First-principles data

DFT (r2SCAN) gives Mn₅ScTa₄ (P4/mmm, #123) a bulk modulus of 152 GPa.
DFT (r2SCAN) predicts that AgNi₂Zn₃ (P4/mmm, #123) has a resistivity times mean free path along worst axis of 10.7 ×10⁻¹⁶ Ω m².
DFT (r2SCAN) gives Y2Pd5Sn2 (P4/mmm) an electrons per atom (filled shells, Y 4d) of 1.9, a band centre from the Fermi level (filled shells, Y 4d) of -2.56 eV, an electrons per atom (filled shells, Pd 4d) of 9.4, a band centre from the Fermi level (filled shells, Pd 4d) of -3.05 eV, an electrons per atom (filled shells, Sn 5s) of 1.3 and a band centre from the Fermi level (filled shells, Sn 5s) of -8.29 eV.
r²SCAN+U+rVV10 shifted to the HSE06 gap gives FrNiI3 (P63/mmc) a refractive index at 589 nm (across c) of 2.20 and a refractive index at 589 nm (along c) of 2.23.